DFT results

HSE06 gives P on S's site in free-standing monolayer WS2 (2H) under 2% biaxial tension an equilibrium charge state at midgap of -1 e, a most positive stable charge state of 0.00 e and a minimum stable charge state of -1 e.